1. Ta10Ga6N in P-31m: r2SCAN mean onsite force constant of the tantalum atoms 233 N/m, mean onsite force constant of the gallium atoms 197 N/m, mean onsite force constant of the nitrogen atoms 186 N/m
2. tetragonal ordered Ga₀.₇₅Al₀.₂₅P in I4̄2m: r2SCAN mean onsite force constant of the gallium atoms 170 N/m, mean onsite force constant of the aluminum atoms 186 N/m, mean onsite force constant of the phosphorus atoms 204 N/m
3. orthorhombic gallium tantalate in Pna2₁: r2SCAN mean onsite force constant of the gallium atoms 250 N/m, mean onsite force constant of the tantalum atoms 505 N/m, mean onsite force constant of the oxygen atoms 244 N/m
4. monoclinic KAuN₄O₁₂ in P2₁/c: r2SCAN mean onsite force constant of the potassium atoms 32 N/m, mean onsite force constant of the gold atoms 485 N/m, mean onsite force constant of the nitrogen atoms 919 N/m, mean onsite force constant of the oxygen atoms 393 N/m
5. full-Heusler VCo₂Si: r2SCAN mean onsite force constant of the cobalt atoms 163 N/m, mean onsite force constant of the vanadium atoms 203 N/m, mean onsite force constant of the silicon atoms 167 N/m
6. triclinic AgCuSe₂O₈ in P1̄: r2SCAN mean onsite force constant of the silver atoms 162 N/m, mean onsite force constant of the copper atoms 195 N/m, mean onsite force constant of the selenium atoms 834 N/m, mean onsite force constant of the oxygen atoms 245 N/m
7. trigonal CaGeWO₆ in P3̄1c: r2SCAN mean onsite force constant of the calcium atoms 101 N/m, mean onsite force constant of the germanium atoms 415 N/m, mean onsite force constant of the tungsten atoms 626 N/m, mean onsite force constant of the oxygen atoms 247 N/m
8. Nd2Pt2O7 in Fd-3m: r2SCAN mean onsite force constant of the neodymium atoms 225 N/m, mean onsite force constant of the platinum atoms 586 N/m, mean onsite force constant of the oxygen atoms 220 N/m
9. tetragonal AgBaTeF in P4/nmm: r2SCAN+rVV10 mean onsite force constant of the silver atoms 33 N/m, mean onsite force constant of the barium atoms 87 N/m, mean onsite force constant of the tellurium atoms 86 N/m, mean onsite force constant of the fluorine atoms 54 N/m
10. CsErCdTe3 in Cmcm: r2SCAN+rVV10 mean onsite force constant of the cesium atoms 24 N/m, mean onsite force constant of the erbium atoms 85 N/m, mean onsite force constant of the cadmium atoms 85 N/m, mean onsite force constant of the tellurium atoms 83 N/m
11. orthorhombic Y₃Lu₅O₁₂ in I2₁2₁2₁: r2SCAN mean onsite force constant of the lutetium atoms 261 N/m, mean onsite force constant of the yttrium atoms 250 N/m, mean onsite force constant of the oxygen atoms 175 N/m
12. SrAuF4 in I4/mcm: r2SCAN mean onsite force constant of the strontium atoms 125 N/m, mean onsite force constant of the gold atoms 247 N/m, mean onsite force constant of the fluorine atoms 86 N/m
13. orthorhombic CH₁₀AlFN₂O₆P₂ in Cmcm: r2SCAN+rVV10 mean onsite force constant of the nitrogen atoms 988 N/m, mean onsite force constant of the hydrogen atoms 242 N/m, mean onsite force constant of the aluminum atoms 332 N/m, mean onsite force constant of the carbon atoms 695 N/m, mean onsite force constant of the phosphorus atoms 984 N/m, mean onsite force constant of the oxygen atoms 362 N/m
14. Ca2PdF6 in Cmce: r2SCAN mean onsite force constant of the calcium atoms 130 N/m, mean onsite force constant of the palladium atoms 372 N/m, mean onsite force constant of the fluorine atoms 110 N/m
15. TeSe2 in P21: r2SCAN+rVV10 mean onsite force constant of the tellurium atoms 87 N/m, mean onsite force constant of the selenium atoms 94 N/m
16. triclinic Cu₂C₃S₃ in P1̄: r2SCAN mean onsite force constant of the copper atoms 92 N/m, mean onsite force constant of the carbon atoms 627 N/m, mean onsite force constant of the sulfur atoms 231 N/m